First-principles data

DFT-r2SCAN run on Ti3SbN (space group Pm-3m) finished: K0 = 155 GPa
DFT-r2SCAN run on SnMoO4 (space group I41md) finished: K0 = 230 GPa
DFT-r2SCAN run on LaCu4AsP2 (space group P4/nmm) finished: lowest energy change on exchanging the positions of two dissimilar atoms = 2.17 eV
DFT-r2SCAN run on YbAgAl2 (space group R-3m), (0001) slab (remark: on the YbAg2 side of (0001), nearest to Ag) finished: energy of dissociatively adsorbed CH4 with adjacent fragments, using the r²SCAN functional = 0.57 eV
DFT-r2SCAN run on MgIn2GeN4 (space group I-42m), neutral Vac_{Ge} center, Ge-rich finished: ΔEf = 5.94 eV
r²SCAN+rVV10 run on K2TcBr4Cl2 (space group I4/mmm) finished: mass per unit volume = 3.64 g/cc, ΔE vs. competing phases = 7 meV/atom, cohesive energy (E_coh) = 3.31 eV per atom
DFT-r2SCAN run on Bi2O2Te (space group I4/mmm), (100) surface (remark: on (100), with the saddle 0.24 eV below the gas) finished: DFT-r2SCAN reaction barrier for H2O dissociation starting from the free molecule and clean surface = 0.00 eV
HSE06 with spin-orbit coupling where it matters, averaged at 300 K, over all directions run on LaCuOSe (space group P4/nmm), carriers: holes finished: avg. mh* at the HSE06 level = 0.82 m₀ [experiment: LaCuOSe (P4/nmm): hole mass 1.6 m_e (film, 1.7e+21 carriers per cm³, Mg-doped, degenerate, Drude analysis with Hall data, free-carrier absorption)]
r²SCAN+D4 run on Y2OS2 (space group P21/c) finished: shear elastic modulus = 48 GPa, Young's modulus E = 123 GPa
r²SCAN, against HSE06's band edges run on Si2BAs (space group I-42d), Sb_{i} center finished: donor ionisation energy (EC − ED) = 0.26 eV, depth of the defect's deepest level from the nearer band edge = 0.26 eV
DFT-r2SCAN run on Heusler ScAu2Al, neutral Vac_{Al} center, Al-rich finished: ΔEf = 1.67 eV
DFT-r2SCAN run on CrNi6Cu (space group P4/mmm) finished: ΔEf = 0.03 eV per atom
DFT-r2SCAN run on Tb18DyOs35Si36 (space group C2) finished: atomic volume = 16.9 Å³/atom
DFT-PBEsol run on ordered Hf0.25Ti0.75C (space group Pm-3m) finished: atomic volume = 10.5 Å³/atom
band alignment (HSE06, as a correction to r²SCAN+rVV10) run on Cu2InBSe4 (space group I-4), (1 0 1) slab finished: energy difference EC − E(H⁺/H₂) at pH 7 (HSE06, vacuum scale) = 0.10 eV, VBM offset below the O₂/H₂O redox level at pH 7 (HSE06) = 0.43 eV, HSE06 limiting driving force for water splitting at pH 7 on the most stable surface = 0.10 eV
r²SCAN+rVV10 run on Sc3ZrO (space group Cm) finished: Wulff shape elongation = 1.05, flatness of the equilibrium crystal shape = 1.01, average surface energy γ_avg of the Wulff particle = 1.565 J/m^2, formation energy E_f of 5 nm NPs = -1.046 eV per atom, equilibrium morphology sphericity = 0.94